First-principles data

hexagonal La2O3 in P-3m1, Hf on La's site next to a vacancy of O, charge 0, spin 1/2, on the O site with 4 La at a mean 2.39 Å, about Cs symmetry, nucleus: La with 6 O at 2.34 to 2.76 Å, 3.86 Å from the atom with the most spin
functional: PBEsol on HSE06 geometries
remark: hardly checked against measurements for such a metal; this charge is never the stable one; the orbital term is left out, and may be large; the isotropic part lacks core polarization
¹³⁹La isotropic hyperfine coupling constant: 59.4 MHz
lanthanum-139 axial hyperfine parameter b (with A∥ = a + 2b): 11.3 MHz